Task: estimate the HSE06 hybrid DFT result for a neutral Y vacancy in Y3NiIn3Si2 (P31m) (27-atom cell, from the pure elements) (remark: doubtful: it includes the strain energy of another functional's geometry).
Answer: defect formation energy 2.89 eV

Task: estimate the DFT (PBEsol) result for a neutral Ge vacancy (VGe) in Al3CrLa3Ge2 (P31m) (relative to the pure elements, supercell of 27 atoms).
Answer: defect formation energy 2.38 eV

Task: estimate the r²SCAN+rVV10 result for a neutral B self-interstitial (B_i) in Pt7SrBa2B2 (C2/m) (relative to the pure elements, supercell of 36 atoms) (remark: doubtful: it includes the strain energy of another functional's geometry).
Answer: defect formation energy 0.93 eV

Task: estimate the PET-OMat-S (machine-learned potential) result for a neutral S vacancy (VS) (site 3 of 5) in ordered SnS1.25Te0.75 (P3m1) (relative to the pure elements, supercell of 36 atoms) (remark: doubtful: it includes the strain energy of another functional's geometry).
Answer: defect formation energy 1.66 eV